Simulation summary

| crystal | symmetry | theory | resistivity ρ at 300 K [uOhm cm] |
|---|---|---|---|
| Nb<sub>2</sub>HfSi<sub>6</sub> | C222 | GGA-PBEsol | 15.8 |